DFT results

LaY3Sb3Bi (Immm) | r2SCAN (remark: doubtful: the average over energy may be far from the value at the Fermi level itself, and can even change the other way) | density of states within about 0.4 eV of the Fermi level 0.122 states/eV per atom
CoGa2 (P21/m) | r2SCAN | density of states within about 0.4 eV of the Fermi level 0.375 states/eV per atom
Co2Pd (P-62m) | r2SCAN | density of states within about 0.4 eV of the Fermi level 0.793 states/eV per atom | spin polarisation near the Fermi level -66.38 % | largest spin moment on one atom 2.032 μB
CaAgAl6 (P4/mmm), neutral Al-site vacancy (VAl) (4-fold site), simulation box of 32 atoms | HSE06 | density of states within about 0.4 eV of the Fermi level 0.242 states/eV per atom